Calculated properties

We ran vdW-DF-cx on Cd_Al (3-fold site) in rhombohedral NiAl3 (space group R-3m, no. 166) (with 16.7% cadmium) and found that its density of states within about 0.4 eV of the Fermi energy is 0.437 states/eV per atom.
When V_Ru^{0} in tetragonal RuRhAl (space group I4mm, no. 107) (calculated in a cell of 27 atoms) is calculated with DFT-PBE, the density of states within about 0.4 eV of the Fermi energy is 1.096 states/eV per atom.
When a neutral N interstitial in hcp Al (space group P63/mmc) (36-atom cell) is calculated with DFT-PBEsol, the density of states within about 0.4 eV of the Fermi energy is 0.403 states/eV per atom.
When V_Pb^{0} in tetragonal ordered Sn0.5Ge1.5Pb (space group I-4m2, no. 119) (calculated in a cell of 30 atoms) is calculated with r2SCAN+SOC (remark: doubtful), the density of states within about 0.4 eV of the Fermi energy is 0.301 states/eV per atom.
When Si_Al (next to 6 Al and 6 Ta) in tetragonal Ta3Al5 (space group P4/mmm, no. 123) (on 1 of 20 sublattice sites) is calculated with DFT (LDA), the density of states within about 0.4 eV of the Fermi energy is 0.467 states/eV per atom.
We ran PBE+D3(BJ) on monoclinic MoSeTe (space group Pm, no. 6) and found that its density of states within about 0.4 eV of the Fermi energy is 0.345 states/eV per atom.
We ran DFT-PBEsol on HfPdNi2Ge2 (space group P4mm) and found that its density of states within about 0.4 eV of the Fermi energy is 0.856 states/eV per atom.
We ran DFT-r2SCAN on cubic ordered Ca3Si0.5Ge0.5N (space group Fm-3m, no. 225) and found that its density of states within about 0.4 eV of the Fermi energy is 0.653 states/eV per atom, its Hill-averaged shear modulus GH is 41.69 GPa, its Young's modulus (Voigt–Reuss–Hill average) is 102.0 GPa, its energy of mixing ΔE_mix (reference states: Ca3GeN and Ca3SiN, both in space group Pm-3m) is 0.005 meV per atom, its Poisson's ratio (Voigt–Reuss–Hill average) is 0.224 and its longitudinal wave speed cL in a polycrystal is 6.475 km/s.